| formula | space group | case | functional | remark | energy relative to the P-3m1 order with 0% unlike pairs [meV/atom] |
|---|---|---|---|---|---|
| HfVAlC | P-6m2 | P3m1 order with 0% unlike pairs | DFT-r2SCAN | doubtful: it includes the strain energy of another functional's geometry | 5.482 |